DFT results

tetragonal TaSiAs [No. 129] / r2SCAN / ρλ along the c-axis 28.27 10⁻¹⁶ Ω m²
tetragonal CdHf [No. 129] / PBEsol / ρλ along the c-axis 17.80 10⁻¹⁶ Ω m²
LaNiZn [P4/nmm] / PBEsol / ρλ along the c-axis 26.47 10⁻¹⁶ Ω m²
BaSc2Ag3 [P4/mmm] / r2SCAN / ρλ along the c-axis 26.83 10⁻¹⁶ Ω m²
hexagonal BaSbSi [No. 187], in the unit cell of BaGeSi / r2SCAN / ρλ along the c-axis 34.18 10⁻¹⁶ Ω m²
BaPd2Si [R-3m], on the lattice of BaPd2Ga / PBEsol / ρλ along the c-axis 83.86 10⁻¹⁶ Ω m²
YLiAu4 [R3m], on the lattice of YPdAu4 / PBEsol / ρλ along the c-axis 49.87 10⁻¹⁶ Ω m²
Ca2RhLiN [P4/mmm], on the lattice of Ca2RhAgN / PBEsol / ρλ along the c-axis 7.057 10⁻¹⁶ Ω m²
rhombohedral NiRu₃Ti₂ [No. 166] / r2SCAN / ρλ along the c-axis 10.90 10⁻¹⁶ Ω m²
trigonal AlInLaGe₂ [No. 156] / r2SCAN / ρλ along the c-axis 117.8 10⁻¹⁶ Ω m²
SrMgIn2Zn2 [P-3m1], on the lattice of SrMgAg2Zn2 / r2SCAN / ρλ along the c-axis 19.38 10⁻¹⁶ Ω m²
tetragonal Cu₂Ni₃W [No. 123], in the unit cell of WNi₃Zn₂ / r2SCAN / ρλ along the c-axis 9.572 10⁻¹⁶ Ω m²
hexagonal Zn₂Sb [No. 194], in the unit cell of Au₂Sb / r2SCAN / ρλ along the c-axis 7.283 10⁻¹⁶ Ω m²
rhombohedral Pd₂LaMg [No. 166] / r2SCAN / ρλ along the c-axis 32.37 10⁻¹⁶ Ω m²
tetragonal RhLaP [No. 109] / PBEsol / ρλ along the c-axis 27.37 10⁻¹⁶ Ω m²
trigonal AuHfTi [No. 164] / r2SCAN / ρλ along the c-axis 13.89 10⁻¹⁶ Ω m²